First-principles data

FrLi5B2O6 (C2/c) by DFT-r2SCAN → 2p orbital population per B atom (occupied states) 1.1, centroid of the occupied B 2p PDOS (E_VBM = 0) -3.96 eV, 2p orbital population per O atom (occupied states) 5.2, centroid of the occupied O 2p PDOS (E_VBM = 0) -2.38 eV
In5CoYb (P4/mmm) by DFT-r2SCAN → ħω_p (intraband, unscreened) 2.96 eV, lowest unscreened intraband plasma energy over electric-field directions 2.88 eV, lowest plasmon excitation energy 12.36 eV, plasmonic FOM (−Re ε/Im ε) at 633 nm 0.23, solar absorptance of an opaque sample 35 %, light transmittance τ_v of a 10 nm layer 14 %
Sn2Ga3CuY3 (P-62m) by DFT-r2SCAN → Drude plasma frequency 3.74 eV, r.m.s. Fermi speed 5.89 ×10⁵ m/s, ρ·λ 21.3 ×10⁻¹⁶ Ω m², lowest plasma frequency ω_p 3.70 eV, largest principal plasma frequency 3.77 eV, best-axis ρλ 21.0 ×10⁻¹⁶ Ω m²
IrCoSb2 (P-3m1) by DFT-r2SCAN → net spin moment 0.00 μB/atom